{"compound": "hexagonal Co₃Pd intermetallic", "space_group": "P6₃/mmc", "system": "dilute Fe solute", "method": "r²SCAN", "E_sol(Fe) [eV]": -0.10, "solution energy of Fe referenced to its chemical potential at saturation [eV]": 0.54, "volume change per Fe solute atom [Å³]": 1.4}
{"compound": "rhombohedral molybdenum nitride (Mo₃N₂)", "space_group": "R-3m", "system": "dilute Fe solute", "method": "PBEsol", "E_sol(Fe) [eV]": 0.66, "solution energy of Fe referenced to its chemical potential at saturation [eV]": 0.81, "volume change per Fe solute atom [Å³]": -5.1}
{"compound": "orthorhombic nickel palladium silicide (NiPdSi₂)", "space_group": "Pmc2₁", "system": "dilute Fe solute", "method": "r²SCAN", "E_sol(Fe) [eV]": -0.43, "solution energy of Fe referenced to its chemical potential at saturation [eV]": 0.24, "volume change per Fe solute atom [Å³]": -1.0}
{"compound": "orthorhombic Hf₄SiC₂", "space_group": "Cmcm", "system": "dilute Fe solute", "method": "r²SCAN", "E_sol(Fe) [eV]": 0.86, "solution energy of Fe referenced to its chemical potential at saturation [eV]": 1.07, "volume change per Fe solute atom [Å³]": 0.0}
{"compound": "monoclinic zirconium titanium carbide (ZrTi₅C₃)", "space_group": "C2/m", "system": "dilute Fe solute", "method": "r²SCAN", "E_sol(Fe) [eV]": 1.15, "solution energy of Fe referenced to its chemical potential at saturation [eV]": 1.61, "volume change per Fe solute atom [Å³]": 9.7}
{"compound": "monoclinic hafnium indium nitride (Hf₄InN)", "space_group": "P2/m", "system": "dilute Fe solute", "method": "r²SCAN", "E_sol(Fe) [eV]": 0.75, "solution energy of Fe referenced to its chemical potential at saturation [eV]": 1.11, "volume change per Fe solute atom [Å³]": -5.9}
{"compound": "C54 TiSi₂", "space_group": "Fddd", "system": "dilute Fe solute", "method": "r²SCAN", "E_sol(Fe) [eV]": 0.36, "solution energy of Fe referenced to its chemical potential at saturation [eV]": 1.21, "volume change per Fe solute atom [Å³]": -6.2, "binding energy of the iron–vacancy complex [eV]": 0.44}
{"compound": "tetragonal scandium hafnium nitride (ScHf₄N₄)", "space_group": "I4/m", "system": "dilute Fe solute", "method": "r²SCAN", "E_sol(Fe) [eV]": 1.86, "solution energy of Fe referenced to its chemical potential at saturation [eV]": 2.06, "volume change per Fe solute atom [Å³]": -3.7}
{"compound": "rhombohedral W₇Mo intermetallic", "space_group": "R-3m", "system": "dilute Fe solute", "method": "r²SCAN", "E_sol(Fe) [eV]": 0.71, "solution energy of Fe referenced to its chemical potential at saturation [eV]": 0.71, "volume change per Fe solute atom [Å³]": -3.0}
{"compound": "trigonal hafnium nitride (Hf₆N)", "space_group": "P-31m", "system": "dilute Fe solute", "method": "PBEsol", "E_sol(Fe) [eV]": 1.01, "solution energy of Fe referenced to its chemical potential at saturation [eV]": 1.67, "volume change per Fe solute atom [Å³]": 8.8}
{"compound": "monoclinic titanium carbide (Ti₄C₃)", "space_group": "C2/m", "system": "dilute Fe solute", "method": "r²SCAN", "E_sol(Fe) [eV]": 1.79, "solution energy of Fe referenced to its chemical potential at saturation [eV]": 1.97, "volume change per Fe solute atom [Å³]": 9.1}
{"compound": "Ta2N", "space_group": "P-31m", "system": "dilute Fe solute", "method": "r²SCAN", "E_sol(Fe) [eV]": 1.61, "solution energy of Fe referenced to its chemical potential at saturation [eV]": 1.61, "volume change per Fe solute atom [Å³]": -2.7}